{"compound": "white tin (Sn)", "system": "at 4 GPa", "method": "DFT-PBEsol", "lattice parameter along the a axis [angstrom]": 5.711, "c-axis length [angstrom]": 3.099, "D_calc [g cm⁻³]": 7.801, "mean NN distance [angstrom]": 2.959, "minimum distance from Sn to its nearest neighbors [angstrom]": 2.959, "longest Sn–neighbour distance in the first coordination sphere [angstrom]": 3.099, "experiment": "Sn (white tin (β, body-centred tetragonal), I41/amd) at ambient pressure: density = 7.3 g/cm³; Sn (βSn, I41/amd) at ambient pressure: a = 5.831, c = 3.182 Å (in Ni-P-Sn multiphase sample, may dissolve Ni, XRD)"}